We ran DFT-PBE on Cs2KMnF6 in Fm-3m and found that its ΔHf is -2.7 eV atom⁻¹. When NbBr5 in P-1 is calculated with RPBE (remark: it relaxed far from the starting structure), the ΔHf is -0.9 eV atom⁻¹. When NbBr5 (monoclinic) is measured, the formation enthalpy is -556 kJ/mol (298 K). We ran RPBE on Heusler Pd₂TiSn in Fm3̄m and found that its ΔHf is -0.6 eV atom⁻¹. We ran r²SCANh on chromous fluoride in P2₁/c and found that its ΔHf is -2.9 eV atom⁻¹. Measurements on CrF2 (P21/c) find a formation enthalpy of -757 kJ/mol, or -2.62 eV/atom (298 K).